Simulation summary

r2SCAN+rVV10 predicts that La$_2$SnBi$_4$ (I4/mmm) has a volume of 32.8 Å³/atom.